DFT results

transition-state theory with Eckart tunneling on ωB97M-V//ωB97X-D3(BJ) run on ligand-exchange reaction Si(CH₃)₃(N(CH₃)₂) + GeH₄ → SiH(CH₃)₂(N(CH₃)₂) + GeH₃CH₃ in the gas phase (remark: not checked against measurements) finished: log10(k_∞/cm³ molecule⁻¹ s⁻¹) at 100 °C = -59.3, log10(k_∞/cm³ molecule⁻¹ s⁻¹) at 200 °C = -49.8, log10(k_∞/cm³ molecule⁻¹ s⁻¹) at 300 °C = -43.5, log10(k_∞/cm³ molecule⁻¹ s⁻¹) at 400 °C = -39.1